| formula | system | method | remark | reactant-complex free energy at 25 °C, referenced to the free reactants [kJ mol⁻¹] | Gibbs energy of the transition state relative to the separated reactants (Si-F forms, Si-Si breaks and H transfer, 25 °C) [kJ/mol] | ΔG of the product complex vs. separated reactants (25 °C) [kJ mol⁻¹] |
|---|---|---|---|---|---|---|
| HF-induced Si–Si bond scission in the silicon model cluster Si(SiH3)F2–SiH3 in the aqueous phase | no further explicit waters, etchant at 1 mol/L, direct path with no adduct | ωB97M-V/C-PCM//B3LYP-D4 | this method missed its lab check | 21.6 | 166.2 | -131.5 |